{"compound": "CuBS₂", "space_group": "Pna2₁", "method": "HSE06", "net magnetic moment [μB/atom]": 0.00}